Calculated properties

At the HSE level, the nickel silicide Ni3Si4 in P-1 shows a D(E) averaged from about 0.4 eV below to about 0.4 eV above EF of 0.252 states/eV per atom. At the HSE level, the zirconium niobium aluminum carbide ZrNbAlC in P6_3mc shows a D(E) averaged from about 0.4 eV below to about 0.4 eV above EF of 0.263 states/eV per atom.